Calculations on the reaction Si3H8* → SiH3SiH2* + SiH3* on Si-terminated CoSi2(111) precovered with 2.7 Me-amd per nm² (1.49 nm² cell, Me-amd: N,N'-dimethylacetamidinate) with harmonic transition-state theory on RPBE//rev-vdW-DF2 (remark: the layer rearranges into a higher form than its reference, and a lower one may exist; the layer has a lower arrangement that the search missed; the barrier may be too high, as the path starts above the reactants' lowest state) yield a log10 of the backward rate constant in s⁻¹ (300 °C, per site at unit coverages) of -6.6.
With r2SCAN+rVV10, we obtain for polar orthorhombic (Pca21) HfO2 with Ca on 3.12% of the cation sites and Mo on 3.12% of the cation sites (stress-free, one quasi-random Hf30CaMoO64 cell, uniform polarization reversal through the tetragonal structure) (remark: this method missed its lab check; real films switch at far lower fields) an intrinsic coercive field from the path's steepest slope (forward) of 15.9 MV/cm and an intrinsic coercive field from the path's steepest slope (backward) of 13.9 MV/cm.
With DD-RSH-CAM, we obtain for La incorporated on the Bi sublattice in rhombohedral Bi2Te3 a distance from the La atom to its nearest neighbour, Te (charge 0) of 3.20 Å and a displacement of the La atom from the lattice site (charge 0) of 0.08 Å.
With HSE06-D3(BJ)//r2SCAN+rVV10, we obtain for the reaction Sn* + 4 F* + 3 SiBr4(g) → Sn vacancy + SnFBr3(g) + 3 SiFBr3(g) at a top Sn atom (originally bonded to 6 F) on SnF4(001) (1.65 nm² cell) (remark: r2SCAN+rVV10 missed its lab check on which materials etch) an overall reaction energy per atom removed of 0.83 eV.
Calculations on an O atom (neighbours Ga at 1.97 Å (which has 5 O), In at 2.15 Å (6 O), Zn at 2.16 Å (4 O), Ga at 2.27 Å (5 O); 2.45 Å from the defect) at an O vacancy with one H 3.5 Å away (charge -1; as H on metal; the missing O was bonded to 1 Ga and 3 Zn; the metals nearest to the vacant site are Zn at 1.5 Å, Ga at 1.7 Å, Zn at 2.0 Å, In at 3.3 Å and Ga at 3.5 Å) in a-InGaZnO (In:Ga:Zn = 3:2:1) with LAK ΔSCF on r2SCAN geometries (remark: not checked against measurements; a learned potential made the glass; metals trap two of the electrons, and in HSE06 such forms are almost never as stable as charge +1; without the cell's charged background, about 0.2 eV higher per unit of positive charge) yield a core-level O 1s binding-energy shift (relative to its element's mean in the defect-free film) of -0.01 eV.
With DFT-HSE06, we obtain for Mn incorporated on the Ga sublattice in cubic AlGa7As8 (F-43m) (atomically ordered alloy, substitution at the 4a Wyckoff site, 4 neighbouring As atoms, average site–As distance 2.46 Å) a distance from the Mn atom to its nearest neighbour, As (charge 0) of 2.49 Å, a displacement of the Mn atom from the lattice site (charge 0) of 0.04 Å, a distance from the Mn atom to its nearest neighbour, As (charge -1) of 2.50 Å and a displacement of the Mn atom from the lattice site (charge -1) of 0.03 Å.
Calculations on the band of the symmetric C-H stretch of CH3 bonded to Ir (one mode per cell) at the reacting site after the step Pt(MeCp)Me3 → Pt(MeCp)Me2* + Me* on Ir(111) with no preadsorbed species (cell covering 1.0 square nanometres) with rev-vdW-DF2 (remark: other bonds also changed, which the equation doesn't show; the product may have lower forms) yield a mean length of the stretching bonds of 1.102 Å.
With ωB97M-V//ωB97X-D3(BJ), we obtain for the Cl⁻/SbCl3(thf) DEA channel (gas phase, SbCl2(thf) as the neutral fragment) (thf: tetrahydrofuran) (remark: not checked against measurements) a thermochemical threshold energy at 0 K of -0.16 eV.
Calculations on a pair made of Zn incorporated on the Ga sublattice and Zr incorporated on the Ga sublattice in beta-Ga2O3 (C2/m) (q = 0, 6-fold coordinated Ga site, host Ga–O bond lengths 1.94–2.07 Å) with DFT-r2SCAN (remark: such values missed their lab check) yield an initial-state O 1s binding-energy shift from the perfect crystal (one atom 1.3 Å from the defect's centre) of 0.06 eV, an initial-state O 1s binding-energy shift from the perfect crystal (one atom 1.6 Å from the defect's centre) of -0.20 eV, an initial-state O 1s binding-energy shift from the perfect crystal (one atom 2.4 Å from the defect's centre) of -0.36 eV, an initial-state O 1s binding-energy shift from the perfect crystal (one atom 2.5 Å from the defect's centre) of -0.30 eV, an initial-state O 1s binding-energy shift from the perfect crystal (one atom 2.6 Å from the defect's centre) of 0.28 eV and an initial-state O 1s binding-energy shift from the perfect crystal (one atom 2.7 Å from the defect's centre) of -0.02 eV.
With r2SCAN on r2SCAN+rVV10 geometries, we obtain for an F atom (bonded to Mg of the surface; one of 2 alike) of reacted NF3 (split into FN (on Mg and O) and 2 × F (on Mg)) on clean (100) surface of MgO (coverage = 0.71/nm2) (remark: other products may be lower) a Bader charge of F (ground state) of -0.69 e.
Calculations on F on O's site next to Ta on Hf's site in HfZrO4 (Pc) (an ordered alloy, in its lowest form at each charge) with DFT-HSE06 (remark: the pair may not be bound; the supercell may bias an open shell's anisotropy; not checked against measurements) yield a slope of the formation energy with tensile biaxial strain in the (001) plane (charge +1, Fermi level at the valence band top) of 25 meV/% and a slope of the formation energy with tensile strain under uniaxial stress along [100] (charge +1, Fermi level at the valence band top) of -5 meV/%.
With PBEsol ΔSCF on r2SCAN+rVV10 geometries, we obtain for a C atom (bonded to 3 H and C; one of 8 alike) of intact adsorbed Hf(NEt2)4 on bare (110)-oriented molybdenum surface (coverage = 0.65/nm2) (remark: its lab check passed, but had no case like this) a core-level C 1s binding energy (from the Fermi level, calibrated to one measured line) of 284.90 eV.
With PBEsol on rescaled r2SCAN geometries, we obtain for a free-standing 1.3 nm thick (0001) film of TaN (P-6m2) (9 atomic layers, both faces Ta-terminated, with 6.7 Cl atoms/nm² adsorbed in an ordered layer on the top face, 300 K, current along [11-20]) (remark: not checked against measurements; a slightly lower magnetic state may exist; the adsorbed atoms are so close that they probably repel and overlap; for the clean film: functionals differ widely on its moments) a ratio to the clean film's ballistic conductance (along the same crystal direction) of 0.554.
With r2SCAN+rVV10//rev-vdW-DF2, we obtain for the reaction AlH(CH3)2* → Al(CH3)2* + H* on Al/Ni-terminated NiAl(110) precovered with 2.4 acac per nm² (1.64 nm² cell, acac: acetylacetonate) (remark: the same calculation in rev-vdW-DF2 missed its lab check on clean surfaces' barriers; the clean surface's cell may differ in width) an energy of the transition state less that on the clean surface, both relative to the gas of 0.17 eV.
With DFT-HSE06, we obtain for an O atom (bonded to 2 Si at 1.60 to 1.66 Å with an angle of 157°; 3.1 Å from the defect's centre; 0.7 Å into the amorphous SiO2 from the interface) at a Si dangling bond (backed by two Si and one Ge) (charge -1; 0.3 Å into the Si0.75Ge0.25 from the interface) in a stack of nitrided SiO2 on Si0.75Ge0.25(110) strained to Si (remark: one small model of the interface) an intrinsic-atomic-orbital (IAO) charge of O (ground state) of -0.91 e.
Calculations on an intermediate of the gas-phase ligand exchange Ni(Me-amd)2 + AlH3 → NiH(Me-amd) + AlH2(Me-amd) (singlet, with both the old and the new bonds; Me-amd: N,N'-dimethylacetamidinate) with ωB97X-D3(BJ) (remark: spin-contaminated) yield a Ni-N distance (bond that the reaction breaks) of 1.90 Å, a Ni-N Mayer bond order (bond that the reaction breaks) of 0.60, a Al-H distance (bond that the reaction breaks) of 1.75 Å, a Al-H Mayer bond order (bond that the reaction breaks) of 0.46, a Ni-H distance (bond that the reaction forms) of 1.54 Å and a Ni-H Mayer bond order (bond that the reaction forms) of 0.55.